Computed values

cubic Pt (Fm-3m), vacancy-trapped phosphorus, vacancies in thermal equilibrium, PH3 and H2 partial pressures of 1 bar each, neglecting compound formation by PBEsol on rescaled r2SCAN geometries (remark: not checked against measurements; run without spin, though r2SCAN would give the crystal moments; beyond the dilute limit, so only a formal value) → log10 of the solubility in P atoms per host atom (100 °C) 4.6, log10 of the solubility in P atoms per host atom (400 °C) 3.5, log10 of the solubility in P atoms per host atom (800 °C) 3.1
orthorhombic TiSi2 (Fddd), P_i, P on the Si site with the host atom pushed off it, p(P2) = 1 bar, assuming no compound formation by PBEsol on rescaled r2SCAN geometries (remark: not checked against measurements; the lowest interstitial has a host atom off its site, which may take a high barrier to reach; in the undisturbed crystal it would dissolve less, bind to vacancies more strongly and perhaps move faster) → log10 of the solubility in P atoms per host atom (100 °C) -16.6, log10 of the solubility in P atoms per host atom (400 °C) -10.9, log10 of the solubility in P atoms per host atom (800 °C) -8.2